Relaxed structures from a DFT study of an adlayer of CH3CH(CH2)CH3 on Al/Cu-terminated η2-CuAl(001) (axes b < c < a)

They can include metastable forms and reference structures, such as a clean host or a free molecule. Learned potentials proposed many of the starting structures, and made any amorphous part.

A slab (Al60C20Cu55H45), relaxed in rev-vdW-DF2 with the first 80 atoms held:
180
Lattice="11.861 0 0 -5.7262 10.3872 0 0 0 30" pbc="T T F"
Al 3.222 1.439 6
Cu 5.719 1.651 6.026
Al -0.295 3.516 6
Cu 2.202 3.728 6.026
Al 8.048 5.594 6
Cu -1.315 5.806 6.026
Al 4.531 7.671 6
Cu 7.028 7.883 6.026
Al 1.013 9.749 6
Cu 3.511 9.961 6.026
Al 8.217 1.863 6.053
Al 4.699 3.94 6.053
Al 1.182 6.018 6.053
Al -2.335 8.095 6.053
Al 6.008 10.173 6.053
Cu 1.074 1.818 7.314
Cu 9.417 3.895 7.314
Cu 5.9 5.973 7.314
Cu 2.382 8.05 7.314
Cu -1.135 10.128 7.314
Cu 10.333 1.429 7.399
Cu 6.815 3.507 7.399
Cu 3.298 5.584 7.399
Cu -0.219 7.662 7.399
Cu -3.737 9.739 7.399
Al 5.745 1.694 8.638
Al 2.228 3.772 8.638
Al -1.29 5.849 8.638
Al 7.054 7.926 8.638
Al 3.536 10.004 8.638
Al 2.954 0.985 8.86
Al -0.563 3.063 8.86
Al 7.78 5.14 8.86
Al 4.263 7.217 8.86
Al 0.745 9.295 8.86
Al 0.163 0.276 9.083
Al 8.507 2.353 9.083
Al 4.989 4.431 9.083
Al 1.472 6.508 9.083
Al -2.046 8.586 9.083
Cu 7.436 0.541 10.321
Cu 3.919 2.618 10.321
Cu 0.401 4.696 10.321
Cu -3.116 6.773 10.321
Cu 5.227 8.851 10.321
Cu 4.834 0.152 10.406
Cu 1.317 2.229 10.406
Cu -2.201 4.307 10.406
Cu 6.143 6.384 10.406
Cu 2.625 8.462 10.406
Al 9.552 0.107 11.668
Cu 0.189 0.319 11.694
Al 2.686 0.531 11.72
Al 6.035 2.185 11.668
Cu 8.532 2.397 11.694
Al -0.832 2.608 11.72
Al 2.517 4.262 11.668
Cu 5.015 4.474 11.694
Al 7.512 4.686 11.72
Al -1 6.34 11.668
Cu 1.497 6.551 11.694
Al 3.995 6.763 11.72
Al -4.518 8.417 11.668
Cu -2.02 8.629 11.694
Al 0.477 8.841 11.72
Cu 7.404 0.486 12.982
Cu 3.886 2.564 12.982
Cu 0.369 4.641 12.982
Cu -3.148 6.718 12.982
Cu 5.195 8.796 12.982
Cu 4.802 0.097 13.067
Cu 1.284 2.175 13.067
Cu -2.233 4.252 13.067
Cu 6.111 6.33 13.067
Cu 2.593 8.407 13.067
Al 0.214 0.362 14.305
Al 8.557 2.44 14.305
Al 5.04 4.517 14.305
Al 1.523 6.595 14.305
Al -1.995 8.672 14.305
Al 5.75 1.712 14.634
Al 2.236 3.785 14.641
Al -1.282 5.866 14.635
Al 7.061 7.938 14.639
Al 3.546 10.018 14.633
Al 2.973 1.015 14.687
Al -0.549 3.086 14.679
Al 7.799 5.169 14.684
Al 4.277 7.24 14.686
Al 0.759 9.319 14.682
Cu 10.264 1.316 16.031
Cu 6.749 3.401 16.017
Cu 3.227 5.471 16.041
Cu -0.287 7.549 16.031
Cu -3.799 9.63 16.018
Cu 7.719 1.018 16.169
Cu 4.202 3.105 16.193
Cu 0.686 5.176 16.187
Cu -2.829 7.257 16.195
Cu 5.509 9.333 16.179
Al 0.654 1.102 17.039
Al 8.979 3.174 17.061
Cu -0.445 3.278 17.138
Al 5.469 5.259 17.06
Al 1.95 7.328 17.067
Al -1.567 9.408 17.064
Cu 0.867 9.51 17.144
Cu 3.082 1.205 17.159
Cu 7.896 5.363 17.153
Cu 4.384 7.439 17.152
Al 5.642 1.484 17.656
Al 2.115 3.547 17.706
Al -1.422 5.627 17.677
Al 6.941 7.73 17.676
Al 3.415 9.794 17.673
H 6.02 3.258 19.406
H -4.779 9.575 19.378
H 9.241 1.162 19.48
C 5.958 2.156 19.515
H 1.788 5.238 19.519
H -0.896 7.288 19.5
C 7.164 8.478 19.524
C 9.329 0.059 19.56
C 2.298 4.256 19.582
C -1.121 6.205 19.573
H 3.366 4.502 19.745
H 0.709 1.81 19.881
H 6.952 1.841 19.877
H 2.624 7.841 19.923
H -3.668 8.315 19.892
H 4.628 10.266 19.93
H -0.27 3.29 19.961
H -0.197 5.738 19.954
H 6.107 5.928 19.998
H -1.037 10.09 19.978
H 3.901 2.11 20.057
H 9.249 3.886 20.054
H -3.2 6.348 20.076
H 5.132 8.276 20.127
H 1.561 10.159 20.124
C 4.857 1.823 20.532
C 0.476 2.69 20.506
C -2.277 5.995 20.565
C 6.119 8.052 20.567
C 2.552 9.946 20.567
C 1.749 3.487 20.806
C 2.581 8.439 20.85
C 4.736 0.336 20.881
C 9.348 4.531 20.944
C 6.108 6.558 20.905
H 2.504 2.748 21.11
H 0.001 2.317 21.428
H 1.675 8.133 21.398
H 3.818 0.151 21.463
H 8.422 4.424 21.532
H 5.206 6.305 21.487
H 6.98 6.27 21.509
H 3.449 8.158 21.464
H -0.138 10.378 21.486
H 4.995 3.73 21.596
H -1.684 4.138 21.553
H -1.977 7.905 21.595
H 8.284 1.418 21.729
H 6.186 9.955 21.651
C 5.025 2.651 21.812
H 0.796 5.194 21.792
C -2.059 6.833 21.832
C 8.388 0.333 21.888
C 6.268 8.875 21.854
C 1.565 4.433 22
H 2.503 4.964 22.224
H 9.374 0.157 22.347
H 5.998 2.43 22.281
H -1.125 6.53 22.334
H -4.605 8.694 22.307
H 7.62 0.018 22.613
H 4.24 2.427 22.553
H -2.881 6.704 22.555
H 5.501 8.609 22.601
H 1.259 3.882 22.904

A slab (Al60C20Cu55H45), relaxed in rev-vdW-DF2 with the first 80 atoms held:
180
Lattice="11.861 0 0 -5.7262 10.3872 0 0 0 30" pbc="T T F"
Al 3.222 1.439 6
Cu 5.719 1.651 6.026
Al -0.295 3.516 6
Cu 2.202 3.728 6.026
Al 8.048 5.594 6
Cu -1.315 5.806 6.026
Al 4.531 7.671 6
Cu 7.028 7.883 6.026
Al 1.013 9.749 6
Cu 3.511 9.961 6.026
Al 8.217 1.863 6.053
Al 4.699 3.94 6.053
Al 1.182 6.018 6.053
Al -2.335 8.095 6.053
Al 6.008 10.173 6.053
Cu 1.074 1.818 7.314
Cu 9.417 3.895 7.314
Cu 5.9 5.973 7.314
Cu 2.382 8.05 7.314
Cu -1.135 10.128 7.314
Cu 10.333 1.429 7.399
Cu 6.815 3.507 7.399
Cu 3.298 5.584 7.399
Cu -0.219 7.662 7.399
Cu -3.737 9.739 7.399
Al 5.745 1.694 8.638
Al 2.228 3.772 8.638
Al -1.29 5.849 8.638
Al 7.054 7.926 8.638
Al 3.536 10.004 8.638
Al 2.954 0.985 8.86
Al -0.563 3.063 8.86
Al 7.78 5.14 8.86
Al 4.263 7.217 8.86
Al 0.745 9.295 8.86
Al 0.163 0.276 9.083
Al 8.507 2.353 9.083
Al 4.989 4.431 9.083
Al 1.472 6.508 9.083
Al -2.046 8.586 9.083
Cu 7.436 0.541 10.321
Cu 3.919 2.618 10.321
Cu 0.401 4.696 10.321
Cu -3.116 6.773 10.321
Cu 5.227 8.851 10.321
Cu 4.834 0.152 10.406
Cu 1.317 2.229 10.406
Cu -2.201 4.307 10.406
Cu 6.143 6.384 10.406
Cu 2.625 8.462 10.406
Al 9.552 0.107 11.668
Cu 0.189 0.319 11.694
Al 2.686 0.531 11.72
Al 6.035 2.185 11.668
Cu 8.532 2.397 11.694
Al -0.832 2.608 11.72
Al 2.517 4.262 11.668
Cu 5.015 4.474 11.694
Al 7.512 4.686 11.72
Al -1 6.34 11.668
Cu 1.497 6.551 11.694
Al 3.995 6.763 11.72
Al -4.518 8.417 11.668
Cu -2.02 8.629 11.694
Al 0.477 8.841 11.72
Cu 7.404 0.486 12.982
Cu 3.886 2.564 12.982
Cu 0.369 4.641 12.982
Cu -3.148 6.718 12.982
Cu 5.195 8.796 12.982
Cu 4.802 0.097 13.067
Cu 1.284 2.175 13.067
Cu -2.233 4.252 13.067
Cu 6.111 6.33 13.067
Cu 2.593 8.407 13.067
Al 0.214 0.362 14.305
Al 8.557 2.44 14.305
Al 5.04 4.517 14.305
Al 1.523 6.595 14.305
Al -1.995 8.672 14.305
Al 5.755 1.713 14.637
Al 2.239 3.79 14.635
Al -1.281 5.859 14.643
Al 7.063 7.942 14.632
Al 3.537 10.009 14.648
Al 2.967 1.008 14.677
Al -0.544 3.091 14.675
Al 7.794 5.163 14.683
Al 4.272 7.237 14.682
Al 0.766 9.331 14.693
Cu 10.267 1.326 16.001
Cu 6.751 3.394 16.035
Cu -0.273 7.556 16.012
Cu -3.804 9.622 16.038
Cu 3.226 5.468 16.056
Cu 7.729 1.027 16.205
Cu 4.203 3.112 16.205
Cu 0.691 5.183 16.189
Cu -2.829 7.255 16.18
Cu 5.512 9.334 16.172
Al 0.641 1.107 17.046
Al 5.482 5.256 17.048
Al -1.542 9.416 17.029
Cu 3.071 1.205 17.132
Al 8.987 3.164 17.077
Cu -0.449 3.291 17.13
Cu 7.924 5.349 17.148
Al 1.957 7.332 17.076
Cu 4.393 7.439 17.14
Cu 0.895 9.51 17.177
Al 5.621 1.474 17.66
Al 2.124 3.587 17.701
Al -1.416 5.66 17.688
Al 6.921 7.704 17.668
Al 3.429 9.815 17.706
H 10.381 1.027 19.224
H -0.884 7.513 19.327
C 9.895 0.062 19.469
H 3.341 6.163 19.543
C -0.866 6.414 19.473
C 5.822 2.041 19.567
H 0.206 6.158 19.567
C 7.297 8.195 19.573
H -4.652 9.297 19.633
H 3.69 0.201 19.67
H 6.872 2.377 19.682
H 5.207 2.951 19.696
C 1.931 3.71 19.698
H -3.491 7.982 19.743
H 4.993 9.75 19.702
H 0.923 4.148 19.824
H 6.021 5.613 19.78
H 1.802 2.638 19.951
H -2.201 4.045 20.203
H 2.048 8.86 20.32
H 6.073 0.102 20.472
H 8.211 0.955 20.456
C 2.967 5.875 20.541
H 5.4 7.87 20.533
C 4.002 0.606 20.649
H 3.901 3.953 20.551
C 9.013 0.239 20.708
C 5.477 1.015 20.66
C 2.886 4.361 20.706
C 6.465 6.029 20.701
H 1.977 6.339 20.678
H -2.629 6.46 20.675
C 6.451 7.562 20.694
H 7.486 5.625 20.778
C -1.603 6.073 20.774
H 3.354 1.469 20.864
C -1.709 4.57 21.041
C 2.641 9.309 21.136
H -0.715 4.116 21.179
H 3.641 6.318 21.288
H 3.418 8.582 21.421
H -1.93 10.22 21.407
H 10.292 1.784 21.584
H 5.888 5.631 21.55
H -0.927 7.883 21.799
C 9.82 0.832 21.87
H -2.296 4.37 21.951
C -0.967 6.795 21.97
H 1.976 9.444 22.003
C 5.849 1.55 22.05
H 6.909 1.839 22.102
C 2.474 4.023 22.147
H 0.065 6.446 22.136
C 6.886 8.099 22.064
H -4.99 9.2 22.082
H 10.621 0.138 22.172
H 5.248 2.444 22.286
H 2.423 2.936 22.312
H -3.945 7.778 22.296
H 1.479 4.44 22.371
H 5.658 0.8 22.835
H 9.185 1.015 22.752
H 3.186 4.445 22.875
H -1.535 6.614 22.897
H 6.229 7.733 22.87

A slab (Al60C20Cu55H45), relaxed in rev-vdW-DF2 with the first 80 atoms held:
180
Lattice="11.861 0 0 -5.7262 10.3872 0 0 0 30" pbc="T T F"
Al 3.222 1.439 6
Cu 5.719 1.651 6.026
Al -0.295 3.516 6
Cu 2.202 3.728 6.026
Al 8.048 5.594 6
Cu -1.315 5.806 6.026
Al 4.531 7.671 6
Cu 7.028 7.883 6.026
Al 1.013 9.749 6
Cu 3.511 9.961 6.026
Al 8.217 1.863 6.053
Al 4.699 3.94 6.053
Al 1.182 6.018 6.053
Al -2.335 8.095 6.053
Al 6.008 10.173 6.053
Cu 1.074 1.818 7.314
Cu 9.417 3.895 7.314
Cu 5.9 5.973 7.314
Cu 2.382 8.05 7.314
Cu -1.135 10.128 7.314
Cu 10.333 1.429 7.399
Cu 6.815 3.507 7.399
Cu 3.298 5.584 7.399
Cu -0.219 7.662 7.399
Cu -3.737 9.739 7.399
Al 5.745 1.694 8.638
Al 2.228 3.772 8.638
Al -1.29 5.849 8.638
Al 7.054 7.926 8.638
Al 3.536 10.004 8.638
Al 2.954 0.985 8.86
Al -0.563 3.063 8.86
Al 7.78 5.14 8.86
Al 4.263 7.217 8.86
Al 0.745 9.295 8.86
Al 0.163 0.276 9.083
Al 8.507 2.353 9.083
Al 4.989 4.431 9.083
Al 1.472 6.508 9.083
Al -2.046 8.586 9.083
Cu 7.436 0.541 10.321
Cu 3.919 2.618 10.321
Cu 0.401 4.696 10.321
Cu -3.116 6.773 10.321
Cu 5.227 8.851 10.321
Cu 4.834 0.152 10.406
Cu 1.317 2.229 10.406
Cu -2.201 4.307 10.406
Cu 6.143 6.384 10.406
Cu 2.625 8.462 10.406
Al 9.552 0.107 11.668
Cu 0.189 0.319 11.694
Al 2.686 0.531 11.72
Al 6.035 2.185 11.668
Cu 8.532 2.397 11.694
Al -0.832 2.608 11.72
Al 2.517 4.262 11.668
Cu 5.015 4.474 11.694
Al 7.512 4.686 11.72
Al -1 6.34 11.668
Cu 1.497 6.551 11.694
Al 3.995 6.763 11.72
Al -4.518 8.417 11.668
Cu -2.02 8.629 11.694
Al 0.477 8.841 11.72
Cu 7.404 0.486 12.982
Cu 3.886 2.564 12.982
Cu 0.369 4.641 12.982
Cu -3.148 6.718 12.982
Cu 5.195 8.796 12.982
Cu 4.802 0.097 13.067
Cu 1.284 2.175 13.067
Cu -2.233 4.252 13.067
Cu 6.111 6.33 13.067
Cu 2.593 8.407 13.067
Al 0.214 0.362 14.305
Al 8.557 2.44 14.305
Al 5.04 4.517 14.305
Al 1.523 6.595 14.305
Al -1.995 8.672 14.305
Al 5.745 1.709 14.643
Al 2.245 3.777 14.641
Al -1.283 5.869 14.625
Al 7.06 7.946 14.632
Al 3.545 10.015 14.636
Al 2.973 1.015 14.697
Al -0.547 3.085 14.677
Al 7.792 5.162 14.684
Al 4.278 7.242 14.681
Al 0.761 9.323 14.682
Cu 10.265 1.315 16.024
Cu 6.745 3.389 16.036
Cu 3.231 5.472 16.023
Cu -0.286 7.551 16.023
Cu -3.803 9.631 16.034
Cu 7.72 1.016 16.182
Cu 4.209 3.107 16.227
Cu 0.68 5.168 16.154
Cu -2.839 7.252 16.163
Cu 5.517 9.329 16.185
Al -1.559 9.419 17.047
Al 0.638 1.099 17.07
Al 8.974 3.161 17.073
Cu -0.461 3.282 17.133
Al 5.47 5.246 17.067
Cu 7.908 5.348 17.144
Al 1.953 7.321 17.063
Cu 4.392 7.428 17.145
Cu 0.88 9.501 17.148
Cu 3.073 1.212 17.179
Al -1.405 5.657 17.647
Al 5.638 1.47 17.699
Al 2.1 3.559 17.684
Al 6.941 7.703 17.668
Al 3.43 9.787 17.67
H 2.565 5.377 19.393
H -1.466 7.43 19.433
C 9.504 0.012 19.548
H 9.487 1.12 19.491
C 2.013 4.421 19.496
C -1.196 6.359 19.516
H -4.547 9.373 19.528
C 5.959 1.97 19.617
H 5.849 3.074 19.643
H 0.948 4.696 19.584
C 7.266 8.266 19.563
H -0.136 6.35 19.828
H -0.68 9.717 19.814
H 4.812 10.139 19.839
H 7.015 1.776 19.878
H -1.705 3.643 19.905
H 6.123 5.744 19.943
H -3.59 7.936 19.878
H 2.695 7.856 19.933
H 1.848 1.698 20.129
H -3.124 5.73 20.212
H 5.219 8.111 20.159
H 1.768 10.226 20.216
H 3.978 1.627 20.308
C -2.082 5.701 20.583
C 6.2 7.844 20.588
C 2.76 9.949 20.608
C 4.991 1.368 20.654
H 3.525 3.486 20.68
C 2.451 3.707 20.776
C -1.733 4.234 20.838
C -0.726 10.227 20.792
C 6.156 6.339 20.872
C 2.711 8.441 20.87
C 1.698 2.387 20.979
H 0.615 2.561 21.067
H -0.744 4.149 21.311
H -1.646 9.89 21.297
H 7.037 6.011 21.445
H 1.803 8.176 21.438
H 0.124 9.867 21.39
H 9.394 3.764 21.512
H 5.263 6.081 21.464
H 3.575 8.102 21.459
H 6.323 9.706 21.733
H 8.617 1.402 21.785
H -2.312 7.53 21.767
C 8.697 0.314 21.928
H 2.03 1.868 21.893
H 2.855 5.551 21.877
C -2.018 6.479 21.904
C 6.371 8.619 21.901
C 5.202 2 22.038
H 5.152 3.099 21.997
C 2.289 4.615 22.002
H 1.231 4.887 22.157
H 9.7 0.101 22.332
H -0.987 6.471 22.296
H 6.194 1.729 22.43
H -4.511 8.392 22.353
H 5.594 8.352 22.638
H 7.958 0.013 22.689
H -2.673 6.035 22.672
H 4.448 1.648 22.761
H 2.647 4.118 22.919

A slab (Al60C24Cu55H54), relaxed in rev-vdW-DF2 with the first 80 atoms held:
193
Lattice="11.861 0 0 -5.7262 10.3872 0 0 0 30" pbc="T T F"
Al 3.222 1.439 6
Cu 5.719 1.651 6.026
Al -0.295 3.516 6
Cu 2.202 3.728 6.026
Al 8.048 5.594 6
Cu -1.315 5.806 6.026
Al 4.531 7.671 6
Cu 7.028 7.883 6.026
Al 1.013 9.749 6
Cu 3.511 9.961 6.026
Al 8.217 1.863 6.053
Al 4.699 3.94 6.053
Al 1.182 6.018 6.053
Al -2.335 8.095 6.053
Al 6.008 10.173 6.053
Cu 1.074 1.818 7.314
Cu 9.417 3.895 7.314
Cu 5.9 5.973 7.314
Cu 2.382 8.05 7.314
Cu -1.135 10.128 7.314
Cu 10.333 1.429 7.399
Cu 6.815 3.507 7.399
Cu 3.298 5.584 7.399
Cu -0.219 7.662 7.399
Cu -3.737 9.739 7.399
Al 5.745 1.694 8.638
Al 2.228 3.772 8.638
Al -1.29 5.849 8.638
Al 7.054 7.926 8.638
Al 3.536 10.004 8.638
Al 2.954 0.985 8.86
Al -0.563 3.063 8.86
Al 7.78 5.14 8.86
Al 4.263 7.217 8.86
Al 0.745 9.295 8.86
Al 0.163 0.276 9.083
Al 8.507 2.353 9.083
Al 4.989 4.431 9.083
Al 1.472 6.508 9.083
Al -2.046 8.586 9.083
Cu 7.436 0.541 10.321
Cu 3.919 2.618 10.321
Cu 0.401 4.696 10.321
Cu -3.116 6.773 10.321
Cu 5.227 8.851 10.321
Cu 4.834 0.152 10.406
Cu 1.317 2.229 10.406
Cu -2.201 4.307 10.406
Cu 6.143 6.384 10.406
Cu 2.625 8.462 10.406
Al 9.552 0.107 11.668
Cu 0.189 0.319 11.694
Al 2.686 0.531 11.72
Al 6.035 2.185 11.668
Cu 8.532 2.397 11.694
Al -0.832 2.608 11.72
Al 2.517 4.262 11.668
Cu 5.015 4.474 11.694
Al 7.512 4.686 11.72
Al -1 6.34 11.668
Cu 1.497 6.551 11.694
Al 3.995 6.763 11.72
Al -4.518 8.417 11.668
Cu -2.02 8.629 11.694
Al 0.477 8.841 11.72
Cu 7.404 0.486 12.982
Cu 3.886 2.564 12.982
Cu 0.369 4.641 12.982
Cu -3.148 6.718 12.982
Cu 5.195 8.796 12.982
Cu 4.802 0.097 13.067
Cu 1.284 2.175 13.067
Cu -2.233 4.252 13.067
Cu 6.111 6.33 13.067
Cu 2.593 8.407 13.067
Al 0.214 0.362 14.305
Al 8.557 2.44 14.305
Al 5.04 4.517 14.305
Al 1.523 6.595 14.305
Al -1.995 8.672 14.305
Al -1.296 5.854 14.641
Al 7.073 7.97 14.606
Al 3.577 10.055 14.596
Al 2.957 0.972 14.655
Al 5.744 1.701 14.651
Al -0.569 3.071 14.684
Al 2.209 3.726 14.684
Al 7.777 5.176 14.681
Al 4.279 7.25 14.675
Al 0.783 9.318 14.674
Cu 6.796 3.369 16.029
Cu 3.224 5.455 16.006
Cu -0.325 7.58 15.99
Cu 10.345 1.253 16.105
Cu -3.887 9.658 16.089
Cu 7.733 1.019 16.189
Cu 4.226 3.115 16.194
Cu 0.664 5.171 16.16
Cu -2.859 7.259 16.169
Cu 5.501 9.276 16.177
Al 5.498 5.203 17.035
Al 1.912 7.323 16.982
Al -1.654 9.511 17.015
Cu 2.881 1.343 17.061
Cu -0.23 3.138 17.122
Al 9.117 3.13 17.066
Cu 7.992 5.282 17.147
Cu 4.371 7.362 17.118
Cu 0.775 9.548 17.133
Al 3.346 9.717 17.533
Al 6.922 7.604 17.639
Al 5.562 1.512 17.688
Al -1.366 5.63 17.657
Al 0.479 0.776 17.762
Al 2.203 3.757 17.754
H -0.963 7.637 19.083
H 0.751 9.664 19.307
C -0.894 6.571 19.377
C 5.849 2.314 19.519
H 6.887 2.698 19.487
H 5.204 3.214 19.458
H 7.368 5.082 19.532
C 3.696 9.756 19.491
H 10.248 0.084 19.597
H 0.182 6.39 19.558
H 2.918 6.633 19.606
C 6.905 7.793 19.635
H -4.008 10.052 19.64
C 1.052 0.539 19.694
H 1.747 1.392 19.713
C 2.083 4.025 19.744
H 4.117 8.759 19.722
H 6.339 8.721 19.777
H 1.044 4.39 19.863
H 1.608 8.228 19.898
H 5.215 6.531 19.964
H -3.943 7.987 20.029
H 4.037 0.277 20.097
H 2.036 2.976 20.069
C 1.327 9.25 20.164
H 8.062 0.773 20.319
H 10.654 2.007 20.358
H -1.825 4.183 20.43
H -2.759 6.494 20.385
C 6.197 6.706 20.447
H 4.044 4.555 20.504
C 6.923 5.369 20.506
C 2.57 10.09 20.464
C 2.758 6.269 20.636
C 2.984 4.774 20.732
C -1.705 6.348 20.653
H 6.235 4.574 20.802
H 6.306 0.768 20.912
C 4.214 0.983 20.926
C 5.601 1.594 20.851
H 3.439 1.758 20.864
H 1.721 6.496 20.926
C 0.272 0.535 21.017
H 0.629 9.188 21.011
H 5.694 10.085 21
C -0.512 1.831 21.196
H 0.177 2.684 21.233
C -1.547 4.933 21.188
H 7.732 5.387 21.248
H 3.418 6.838 21.304
H -1.533 8.4 21.392
H -0.501 4.746 21.476
C -1.382 7.37 21.749
H 4.067 0.438 21.871
C 5.941 7.175 21.888
H 5.334 8.09 21.924
C 2.951 9.9 21.942
H 10.765 1.838 22.13
C 5.894 2.447 22.094
H 6.933 2.812 22.092
H -2.169 4.757 22.081
H -0.335 7.277 22.085
H -3.936 9.783 22.111
H 9.589 0.062 22.207
C 1.164 0.291 22.242
H 5.228 3.318 22.172
C 2.703 4.336 22.179
H 3.115 8.836 22.168
H 2.849 3.257 22.324
H 1.826 1.147 22.436
H 1.66 4.572 22.448
H 6.902 7.392 22.384
H 5.43 6.396 22.479
H -2.029 7.218 22.63
H 2.139 10.256 22.598
H 3.358 4.866 22.89
H 5.753 1.842 23.005
H 0.542 0.141 23.141

A slab (Al60C24Cu55H54), relaxed in rev-vdW-DF2 with the first 80 atoms held:
193
Lattice="11.861 0 0 -5.7262 10.3872 0 0 0 30" pbc="T T F"
Al 3.222 1.439 6
Cu 5.719 1.651 6.026
Al -0.295 3.516 6
Cu 2.202 3.728 6.026
Al 8.048 5.594 6
Cu -1.315 5.806 6.026
Al 4.531 7.671 6
Cu 7.028 7.883 6.026
Al 1.013 9.749 6
Cu 3.511 9.961 6.026
Al 8.217 1.863 6.053
Al 4.699 3.94 6.053
Al 1.182 6.018 6.053
Al -2.335 8.095 6.053
Al 6.008 10.173 6.053
Cu 1.074 1.818 7.314
Cu 9.417 3.895 7.314
Cu 5.9 5.973 7.314
Cu 2.382 8.05 7.314
Cu -1.135 10.128 7.314
Cu 10.333 1.429 7.399
Cu 6.815 3.507 7.399
Cu 3.298 5.584 7.399
Cu -0.219 7.662 7.399
Cu -3.737 9.739 7.399
Al 5.745 1.694 8.638
Al 2.228 3.772 8.638
Al -1.29 5.849 8.638
Al 7.054 7.926 8.638
Al 3.536 10.004 8.638
Al 2.954 0.985 8.86
Al -0.563 3.063 8.86
Al 7.78 5.14 8.86
Al 4.263 7.217 8.86
Al 0.745 9.295 8.86
Al 0.163 0.276 9.083
Al 8.507 2.353 9.083
Al 4.989 4.431 9.083
Al 1.472 6.508 9.083
Al -2.046 8.586 9.083
Cu 7.436 0.541 10.321
Cu 3.919 2.618 10.321
Cu 0.401 4.696 10.321
Cu -3.116 6.773 10.321
Cu 5.227 8.851 10.321
Cu 4.834 0.152 10.406
Cu 1.317 2.229 10.406
Cu -2.201 4.307 10.406
Cu 6.143 6.384 10.406
Cu 2.625 8.462 10.406
Al 9.552 0.107 11.668
Cu 0.189 0.319 11.694
Al 2.686 0.531 11.72
Al 6.035 2.185 11.668
Cu 8.532 2.397 11.694
Al -0.832 2.608 11.72
Al 2.517 4.262 11.668
Cu 5.015 4.474 11.694
Al 7.512 4.686 11.72
Al -1 6.34 11.668
Cu 1.497 6.551 11.694
Al 3.995 6.763 11.72
Al -4.518 8.417 11.668
Cu -2.02 8.629 11.694
Al 0.477 8.841 11.72
Cu 7.404 0.486 12.982
Cu 3.886 2.564 12.982
Cu 0.369 4.641 12.982
Cu -3.148 6.718 12.982
Cu 5.195 8.796 12.982
Cu 4.802 0.097 13.067
Cu 1.284 2.175 13.067
Cu -2.233 4.252 13.067
Cu 6.111 6.33 13.067
Cu 2.593 8.407 13.067
Al 0.214 0.362 14.305
Al 8.557 2.44 14.305
Al 5.04 4.517 14.305
Al 1.523 6.595 14.305
Al -1.995 8.672 14.305
Al -1.289 5.841 14.641
Al 7.073 7.982 14.601
Al 3.571 10.047 14.623
Al 2.954 0.977 14.652
Al 5.745 1.692 14.656
Al -0.564 3.061 14.688
Al 2.217 3.749 14.659
Al 7.779 5.172 14.669
Al 4.273 7.255 14.682
Al 0.781 9.319 14.677
Cu 6.793 3.368 16.014
Cu 3.224 5.454 16.01
Cu -0.313 7.565 15.997
Cu 10.343 1.252 16.139
Cu -2.845 7.251 16.136
Cu -3.873 9.664 16.085
Cu 7.748 1.005 16.207
Cu 4.222 3.119 16.195
Cu 0.661 5.171 16.16
Cu 5.504 9.302 16.193
Al 5.511 5.221 16.997
Al 1.928 7.312 16.994
Al -1.618 9.462 17.016
Cu 2.968 1.284 17.07
Al 9.062 3.116 17.085
Cu -0.345 3.211 17.129
Cu 8 5.29 17.116
Cu 4.396 7.364 17.125
Cu 0.822 9.512 17.148
Al 5.582 1.465 17.635
Al 6.938 7.64 17.587
Al 3.344 9.72 17.63
Al 2.137 3.625 17.701
Al -1.374 5.678 17.709
Al 0.541 0.879 17.755
H -1.138 7.679 19.234
H 6.885 2.705 19.384
H 1.691 5.403 19.433
H 4.264 8.286 19.438
C 5.907 2.192 19.467
H 6.436 4.941 19.461
C -0.957 6.609 19.468
C 7.286 7.867 19.541
C 3.917 9.342 19.521
H 1.979 0.128 19.65
H 5.158 2.989 19.62
C 1.844 4.316 19.577
H 0.14 6.525 19.561
H 1.169 8.954 19.635
H 4.84 9.924 19.649
C 1.117 0.818 19.714
H 4.404 5.042 19.663
H -3.48 7.945 19.67
H 1.57 1.825 19.784
H 0.835 3.915 19.791
H 8.113 5.34 19.797
H 6.882 8.857 19.777
H -1.349 10.246 20.039
C 7.095 5.403 20.208
H -1.916 4.16 20.329
H 10.425 1.632 20.367
H 5.582 6.904 20.372
H 1.973 7.578 20.42
H 6.697 0.501 20.484
C 6.674 6.846 20.51
C 1.727 8.647 20.54
C 5.93 1.259 20.678
C 3.937 5.092 20.659
H -2.668 6.561 20.732
C 3.002 9.455 20.742
H 3.182 3.089 20.76
C 2.78 4.118 20.773
H 3.563 6.12 20.786
C -1.617 6.275 20.812
H 8.468 0.134 20.869
C 4.608 0.531 20.884
C 0.361 0.571 21.027
H 3.774 1.24 20.974
H 6.037 9.959 20.987
H 7.056 4.757 21.098
C -0.745 1.599 21.226
C -1.553 4.795 21.154
H -0.303 2.596 21.326
H -0.514 4.514 21.36
H 4.712 4.913 21.418
H 1.049 8.738 21.399
H 7.321 2.487 21.839
H -1.138 8.17 21.793
H -1.102 10.311 21.803
C 6.341 1.997 21.959
C -1.046 7.091 21.978
C 6.932 7.202 21.984
H 3.962 7.934 21.987
H 10.527 1.407 22.136
C 2.101 4.336 22.131
H -2.149 4.559 22.051
H 0.017 6.858 22.143
C 3.656 8.99 22.054
H -3.669 10.138 22.134
C 1.304 0.546 22.237
H 5.603 2.775 22.221
H 1.709 5.363 22.205
H -3.859 7.168 22.235
H 6.569 8.212 22.217
H 1.266 3.643 22.301
H 4.543 9.58 22.316
H 1.836 1.502 22.354
H 6.41 6.495 22.65
H 6.412 1.302 22.812
H -1.585 6.859 22.912
H 2.939 9.076 22.887
H 2.823 4.195 22.953
H 0.74 0.361 23.167
